First-principles data

r²SCAN+rVV10 predicts that tantalum in an interstitial position in cristobalite-like GeSe₂ (space group I-42d) has a nearest-neighbour Ta–Se distance, charge state +3 of 2.52 Å, a nearest-neighbour Ta–Se distance, charge state +2 of 2.44 Å, a nearest-neighbour Ta–Se distance, charge state 0 of 2.49 Å, a nearest-neighbour Ta–Se distance, charge state -2 of 2.51 Å and a nearest-neighbour Ta–Se distance, charge state -3 of 2.51 Å.